Formula  Space group  Case  Theory  Remark  Result
B₄C  Cm  Clᵢ defect, μi = μi(pure element) for every species  HSE06  a lower state may be missing; not checked against measurements  midgap formation energy 7.20 eV; stable charge state q at midgap EF 1 e; E_f(q = +1, EF = E_VBM) 5.30 eV
gas-phase dissociative electron attachment e⁻ + Mo(NtBu)Br2 → Mo(NtBu)Br + Br⁻  -  -  ωB97M-V//ωB97X-D3(BJ)  not checked against measurements  thermochemical onset at 0 K 0.34 eV
Si  -  Hᵢ defect, 1E20 defects/cc, defect charge -1, free-carrier scattering off  PBEsol (partly with r2SCAN force constants) + T-matrix and Boltzmann transport  the same calculation in r2SCAN missed its lab check on dopants that give free carriers; from a small supercell, whose images affect the defect strongly  mean phonon-defect scattering rate at 1 THz (force-constant perturbation only) 0.032 ns⁻¹; mean phonon-defect scattering rate at 1.5 THz (force-constant perturbation only) 0.19 ns⁻¹; mean phonon-defect scattering rate at 2 THz (force-constant perturbation only) 0.86 ns⁻¹; mean phonon-defect scattering rate at 3 THz (force-constant perturbation only) 110 ns⁻¹; mean phonon-defect scattering rate at 4 THz (force-constant perturbation only) 67 ns⁻¹; mean phonon-defect scattering rate at 6 THz (force-constant perturbation only) 51 ns⁻¹
Rh(111) surface with an adatom  -  reaction Rh* + 2 HCl(g) + 2 PMe3(g) → RhCl2(PMe3)2(g) + H2(g) at the added Rh atom (originally bonded to 3 Rh), periodic surface cell, 1.55 nm² in area  rev-vdW-DF2//r2SCAN+rVV10  not checked against measurements; its electronic state is in doubt; r2SCAN+rVV10's magnetism here may be an artefact  overall reaction energy per removed atom -2.97 eV
gaseous GeH2(OH2)  -  name: aquadihydridogermanium  binary-encounter-Bethe (BEB) theory on Hartree-Fock orbitals with an ωB97M-V threshold  not checked against measurements  total electron-impact ionization cross section at 10 eV 0.515 Å²; total electron-impact ionization cross section at 12 eV 1.27 Å²; total electron-impact ionization cross section at 15 eV 2.44 Å²; total electron-impact ionization cross section at 20 eV 3.99 Å²; total electron-impact ionization cross section at 30 eV 6.00 Å²; total electron-impact ionization cross section at 50 eV 7.20 Å²
halite-type GaN with scandium replacing 66.7% of the host cations  -  zero pressure, one Sc₃₂Ga₁₆N₄₈ SQS  r2SCAN  -  unit-cell dimension a 4.417 angstrom
bare Cu(111)  -  one impact of a neutral 25 eV O atom, incident along the normal, aimed at a point 0.1 Å from the highest Cu atom, on a line that passes 0.10 Å from Cu at the top and 1.36 Å from Cu 2.1 Å below the top, slab at 0 K, depths below the host's highest atom, negative above it  r2SCAN molecular dynamics  one trajectory, not a mean  kinetic energy of the substrate at t = 0.5 fs 0.00 eV; kinetic energy of the substrate at t = 4.1 fs 0.00 eV; kinetic energy of the substrate at t = 7.6 fs 0.01 eV; kinetic energy of the substrate at t = 12.2 fs 4.45 eV; kinetic energy of the substrate at t = 13.5 fs 10.86 eV; kinetic energy of the substrate at t = 19.1 fs 15.61 eV
amorphous InGaZnO_x (In/Ga/Zn molar ratio 1/3/2)  -  O atom (bonded to 1 In and 3 Zn; to 1 In and 2 Zn without the defect; 2.73 Å from the defect) at interstitial H (charge -1; as H on metal; nearest metals In at 1.8 Å, Ga at 2.7 Å, Ga at 2.7 Å, Zn at 2.8 Å and Zn at 2.9 Å)  LAK on r2SCAN geometries  such values missed their lab check; a learned potential made the glass; usually not the lowest form at this charge  ¹⁷O quadrupolar coupling constant C_Q -2.47 MHz
CH₂CHCH₂ adlayer on the Ni/Si-terminated NiSi(111) surface  -  slab area 1.16 × 10⁻¹⁴ cm² per cell  RPBE//rev-vdW-DF2  not checked against measurements; the surface itself rearranges  adlayer formation energy per adsorbate at 6.0/nm², with gaseous CH₄ and H₂ as reference states 3.91 eV; adlayer formation energy per adsorbate at 6.9/nm², with gaseous CH₄ and H₂ as reference states 4.18 eV
wurtzite AlN with oxygen substituted on 6.25% of anion sites and a compensating cation-vacancy concentration of 2.08% of cation sites  -  (0001) film at -2% biaxial strain, Al47N45O3 cell, single domain  r2SCAN+rVV10  not checked against measurements  stiffness coefficient C11 427 GPa; stiffness coefficient C12 165 GPa; stiffness coefficient C13 108 GPa; stiffness coefficient C33 423 GPa; stiffness coefficient C44 109 GPa
gaseous MoFCl⁻  -  sextet, anion of: chlorofluoromolybdenum  ωB97M-V//ωB97X-D3(BJ)  -  E_elec(S = 3/2) − E_elec(S = 5/2) 0.46 eV
bare W(110) surface  -  surface W atom (bonded to 10 W, and to Cl and Hf of the adsorbate; 0.1 Å above the adsorbate-free surface's top heavy atom; one of 3 alike) beside intact adsorbed HfCl4, surface coverage 0.88 nm⁻²  r2SCAN on r2SCAN+rVV10 geometries  -  ground-state QTAIM charge of W 0.20 e; Bader atomic charge q(W) in the core-hole final state, hole charge counted -0.40 e; CLS_max − CLS_min for W 4f7/2 over like atoms (initial state) 0.11 eV
GaF₃ (amorphous)  -  reaction Ga* + 3 F* + 3 HCl(g) → Ga vacancy + GaCl3(g) + 3 HF(g) at a top Ga atom (originally bonded to 5 F), periodic surface cell, 1.39 nm² in area  RPBE//r2SCAN+rVV10  r2SCAN+rVV10 missed its lab check on which materials etch; one site of one small amorphous model  overall reaction energy per removed atom 0.60 eV
zinc- and tantalum-codoped wurtzite AlN, with 8.33% and 4.17% of cation sites occupied, respectively  -  zero external stress, single Al₄₂Zn₄Ta₂N₄₈ SQS cell, concerted ferroelectric switching via layered hexagonal geometry  PBEsol  not checked against measurements  ΔEsw (switching barrier) 179.8 meV per formula unit; energy of the switched state relative to the initial state, with the dopant sites unchanged 1.7 meV per formula unit; spontaneous polarization Ps (half the switched charge along c) 131.3 μC/cm2
clean silver (111) surface  -  ordered monolayer of the phosphonic acid C18H39O3P (R-PO(OH)2 → RPO3H* + ½ H2, R = octadecyl), coverage 3.97 molecules nm⁻², 2 per surface cell  r2SCAN+rVV10 on rev-vdW-DF2 geometries  this kind of calculation missed its lab check; such changes were mostly too negative  work function change upon coating -0.56 eV
near-interfacial H_i defect in an a-Al₂O₃/a-InGaZnO₄ stack  -  0.4 Å from interface 2 in a-InGaZnO₄, bonded to 1 O for q = +1 and to 1 In for q = -1, EF at the VBM of a-InGaZnO₄, relative to H₂ molecules  HISS  one site in one model; its depth differs with its charge; not checked against measurements  formation energy, charge state -1 4.21 eV
Ta  Im3̄m  substitutional Bi on the Ta site at the 1/2⟨111⟩ screw dislocation, Burgers vector b = 1/2⟨111⟩, ξ = ⟨111⟩, linear defect density of 1 per 8.5 Å  PBEsol  the same calculation in r2SCAN missed its lab check  defect–dislocation binding energy, positive for attraction 0.10 eV
NEt3 adsorbed on bare Ru(0001)  -  molecular adsorbate, areal density 0.99 nm⁻²  vdW-DF2  the same calculation in r2SCAN+rVV10 missed its lab check  adsorption energy, negative when adsorption is favourable -0.75 eV
isolated neutral N–Nb atom pair  -  lowest electronic state found, head-on collision, vs. center-of-mass energy  scalar-relativistic CCSD(T)  not checked against measurements  r_min(E = 1 eV) 1.276 angstrom; r_min(E = 3 eV) 1.240 angstrom; r_min(E = 10 eV) 1.151 angstrom; r_min(E = 30 eV) 1.014 angstrom; r_min(E = 300 eV) 0.627 angstrom; r_min(E = 1000 eV) 0.4178 angstrom
the C54 TiSi2(001) / 15.3 O atoms per nm² / C54 TiSi2(001) junction  -  listed from the bottom up, close-packed rows parallel, with a the shortest axis and c the longest  r2SCAN  an idealized interface; a lower structure may exist  Bader charge per area on the O (positive = electron loss) -23.5 e/nm²
the gas-phase reaction Ge(NMe2)(OiPr)3 → Ge(NMe2)(OiPr)2 + OiPr  -  -  a collision-limit estimate on ωB97M-V//PBE0-D3(BJ)  not checked against measurements  log10(k∞,max/s⁻¹) at 200 °C -21.5; log10(k∞,max/s⁻¹) at 300 °C -14.1; log10(k∞,max/s⁻¹) at 400 °C -8.9
aminated monoclinic HfO2(001), with 3.8 bridging NH2 and 3.8 bridging OH per nm²  -  reaction N-H* + HfCl4 → N-HfCl3* + HCl (first ligand exchange), slab model with a 1.06 nm² lateral cell  transition-state theory on r2SCAN+rVV10  this method missed its lab check on barriers; other bonds change too; the products lie above the transition state  log10(k/s⁻¹) from the adsorbed state at 100 °C -10.8; log10(k/s⁻¹) from the adsorbed state at 200 °C -5.8; log10(k/s⁻¹) from the adsorbed state at 300 °C -2.5; log10(k/s⁻¹) from the adsorbed state at 400 °C -0.2
LiPd₂Tl  I4/mmm  -  RPBE + Boltzmann transport with electron-phonon scattering  the same calculation in r2SCAN missed its lab check  phonon-limited electrical resistivity along a at 295 K 9.25 uOhm cm; ρc(295 K), phonon-limited 3.46 uOhm cm; phonon-limited electrical resistivity at 295 K from the direction-averaged conductivity 5.94 uOhm cm; EMFP at 295 K (ρλ product / phonon-limited resistivity) 21.0 nm
rutile TiO₂  P4₂/mnm  Fe_Ti defect, charge -2, spin 2, about D2h symmetry, nucleus: O with 2 Ti at 1.88 Å and 1 Fe at 2.04 Å, 2.04 Å from the atom with the most spin, mean of 2 alike  HSE06  -  isotropic ¹⁷O hyperfine constant A_iso -10.4 MHz; anisotropic ¹⁷O hyperfine coupling constant b (A∥ = a + 2b) -0.95 MHz; nuclear quadrupole coupling constant of ¹⁷O -1.59 MHz; ηQ 0.83; local spin population from Voronoi analysis 0.036 electrons; atomic s spin population ρs (PAW sphere) 0.004 electrons